PBE0-D3(BJ)//ωB97X-D3(BJ) predicts that gaseous SiBr(OMe)2 (name: bromodimethoxosilicon) (remark: not checked against measurements) has an IE_v of 8.10 eV, an adiabatic ionization potential of 6.73 eV, an EA_v of 1.02 eV, an adiabatic electron affinity EA_ad of 2.06 eV and a vertical detachment energy of the anion of 2.97 eV.
DFT (r2SCAN) gives polar orthorhombic (Pca21) Hf0.5Zr0.5O2 with Ce on 9.38% of the cation sites (zero stress, single Zr15Hf14Ce3O64 SQS, single domain, axis 1 ∥ long axis, axis 3 ∥ P (fluorite reference)) (remark: not checked against measurements) an elastic modulus C44 of 85 GPa, an elastic modulus C55 of 79 GPa and an elastic modulus C66 of 116 GPa.
rev-vdW-DF2 gives the reaction NH* + O* → OH* + N* on Ru/Si-terminated CsCl-type RuSi(110) (remark: this method missed its lab check) an activation energy relative to the separately adsorbed reactants of 1.25 eV.
transition-state theory on rev-vdW-DF2//r2SCAN+rVV10 predicts that the reaction O-H* + TiCl4 → O-TiCl3* + HCl (first ligand exchange) on β-phase Ga2O3(010) surface after hydroxylation, with areal densities of 5.8 nm⁻² for terminal OH and 5.8 nm⁻² for bridging OH (in-plane supercell area 1.37 nm²) (remark: r2SCAN+rVV10 missed its lab check on barriers; other bonds change too; the products lie above the transition state) has a log₁₀ of the first-order rate constant for crossing the barrier from an intermediate, in s⁻¹, at 100 °C of 7.4, a log₁₀ of the first-order rate constant for crossing the barrier from an intermediate, in s⁻¹, at 200 °C of 8.5, a log₁₀ of the first-order rate constant for crossing the barrier from an intermediate, in s⁻¹, at 300 °C of 9.2 and a log₁₀ of the first-order rate constant for crossing the barrier from an intermediate, in s⁻¹, at 400 °C of 9.7.
r2SCAN+rVV10 gives the etch step HCl(g) → Cl (on 1 Ti) + H (on 1 O) (HCl splitting its H-Cl bond, starting over Ti and O) on (001)-oriented tetragonal SrTiO3 with a clean TiO2-terminated surface (1.21 nm² slab cell) (remark: not checked against measurements) an energy of reaction, separated reactants to product of -1.87 eV.
CCSD(T)//PBE0-D3(BJ) gives the gas-phase reaction SiH3(NMe2) + HF → SiH3F + HNMe2 (remark: not checked against measurements; the barrier from the reactants' complex may be much higher) an enthalpy of activation at 298 K (one step, relative to separated reactants) of 10.5 kJ/mol.
r2SCAN+rVV10 with HSE06 band edges gives substitutional As on the Te site in rhombohedral Bi2Te3 (Wyckoff site 6c, coordinated by 3 Bi and 2 Te at an average distance of 3.36 Å, under the growth conditions most favorable for the defect, Δμ_As = 0 eV and Δμ_Te = -0.39 eV relative to the elements) (remark: not checked against measurements) a charge-state +1 formation energy (EF at the VB maximum) of 0.95 eV, a charge-state -1 formation energy (EF at the VB maximum) of 0.81 eV and a ΔHf (EF = E_VBM + Eg/2) of 0.39 eV.
transition-state theory with Eckart tunneling on PW6B95-D3(BJ)//ωB97X-D3(BJ) gives the gas-phase insertion WF6 + SiH2 → W(SiH2F)F5 (remark: the same calculation in ωB97M-V missed its lab check on rates; may be far slower at low pressure) a base-10 logarithm of the limiting high-pressure rate constant k∞ in cm³ molecule⁻¹ s⁻¹ at 100 °C of -13.1, a base-10 logarithm of the limiting high-pressure rate constant k∞ in cm³ molecule⁻¹ s⁻¹ at 200 °C of -12.9, a base-10 logarithm of the limiting high-pressure rate constant k∞ in cm³ molecule⁻¹ s⁻¹ at 300 °C of -12.8 and a base-10 logarithm of the limiting high-pressure rate constant k∞ in cm³ molecule⁻¹ s⁻¹ at 400 °C of -12.7.
r2SCAN+rVV10//rev-vdW-DF2 predicts that CpH on Mo(321) (remark: the same calculation in rev-vdW-DF2 missed its lab check on binding energies) has a free energy of adsorption with harmonic vibrational contributions at 200 °C and 10 Pa of -1.65 eV, a free energy of adsorption with harmonic vibrational contributions at 300 °C and 10 Pa of -1.37 eV and a free energy of adsorption with harmonic vibrational contributions at 400 °C and 10 Pa of -1.10 eV.
harmonic transition-state theory on rev-vdW-DF2 gives the reaction cyclo[CCCHCHCH]* → CCHCHCHC* on Al/Rh-terminated RhAl(110) (remark: this method missed its lab check on barriers) a log10(kf/s⁻¹) at 200 °C of 4.0, a log10(kf/s⁻¹) at 300 °C of 5.6, a log10(kf/s⁻¹) at 400 °C of 6.7 and a log10 of the reverse rate constant in s⁻¹ at 300 °C of 7.9.
harmonic transition-state theory on rev-vdW-DF2 predicts that the reaction cyclo[C(CH3)(NCH3)N(CH3)Si]* → SiN(C(CH3)(NCH3))(CH3)* on Ru(10-11) (remark: this method missed its lab check on barriers; DFT didn't follow the whole path) has a log10 of the reverse rate constant in s⁻¹ at 300 °C of 4.9.
RPBE//r2SCAN+rVV10 predicts that the reaction O-H* + Hf(MeCp)2Me(OMe) → O-Hf(MeCp)2Me* + MeOH (first ligand exchange) on hydroxylated m-HfO2(-111) with 2.3 terminal and 2.3 bridging OH groups per nm² (in-plane supercell area 1.31 nm²) (remark: not checked against measurements) has a binding energy before reaction (negative if bound) of 1.46 eV, a ΔE_rxn from the separated reactants to the separated products of 0.90 eV, an E_rxn with the gaseous product still adsorbed, relative to the separated reactants of 1.38 eV and a desorption energy E_des (gaseous product) of -0.48 eV.